[r²SCAN] tetragonal barium metatitanate, substitutional C impurity at the O site (CO), at the 2c position, 2 × Ti at ⟨d⟩ = 1.99 Å (remark: the perfect host is probably unstable at 0 K): nearest-neighbour C–O distance, charge state +6 = 1.29 Å, displacement of C from the lattice site in charge state +6 = 2.50 Å